First-principles data

optB88-vdW gives the (110) surface of NbNi (P4/mmm) (5.7 Å film) a density of states within about 0.2 eV of the Fermi level of 1.025 states/eV per atom.